Computed values

- hafnium silicate (HfSiO4) (I41/amd, no. 141), N-N pair (NO–NO): HSE06 (remark: the host may rearrange around N_O–N_O(+3); shallow levels aren't counted) q_max (most positive stable charge) 3 e